{"compound": "trigonal ordered Hg0.25Zn0.75S0.75Te0.25", "space_group": "P3m1", "method": "Stillinger-Weber (force field)", "arithmetic mean of the Voigt and Reuss shear moduli [GPa]": 33.55, "isotropic Young's modulus in the Voigt–Reuss–Hill (VRH) scheme [GPa]": 90.12, "C11 [GPa]": 161.9, "C12 [GPa]": 83.20, "C13 [GPa]": 63.75, "C33 [GPa]": 127.7}
{"compound": "orthorhombic ordered In0.5Al0.5S", "space_group": "Ima2", "method": "PET-MAD-S 1.6 (machine-learned potential)", "arithmetic mean of the Voigt and Reuss shear moduli [GPa]": 21.01, "isotropic Young's modulus in the Voigt–Reuss–Hill (VRH) scheme [GPa]": 52.46, "νH": 0.248, "longitudinal wave velocity of the polycrystalline aggregate [km s⁻¹]": 4.213, "vt (polycrystal) [km s⁻¹]": 2.438, "θD from elastic constants [K]": 278.6}
{"compound": "cubic ordered Mg0.25Cd0.75IrRhAl", "space_group": "P-43m", "method": "PET-OMat-S (machine-learned potential)", "arithmetic mean of the Voigt and Reuss shear moduli [GPa]": 73.85, "isotropic Young's modulus in the Voigt–Reuss–Hill (VRH) scheme [GPa]": 194.8, "highest zone-center phonon frequency of the computed cell [cm^-1]": 338.6, "excess enthalpy over a mechanical mixture of F-43m MgIrRhAl and F-43m CdIrRhAl [meV/atom]": -0.797, "νH": 0.319, "longitudinal wave velocity of the polycrystalline aggregate [km s⁻¹]": 4.945}
{"compound": "monoclinic ordered AtBr0.5Cl2.5", "space_group": "Cm", "method": "PET-MAD-S 1.6+D3(BJ) (machine-learned potential)", "arithmetic mean of the Voigt and Reuss shear moduli [GPa]": 5.65, "isotropic Young's modulus in the Voigt–Reuss–Hill (VRH) scheme [GPa]": 14.68, "highest zone-center phonon frequency of the computed cell [cm^-1]": 297.2, "excess enthalpy over a mechanical mixture of Cmc21 AtCl3 and Cmc21 AtBr3 [meV/atom]": 5.272, "νH": 0.300}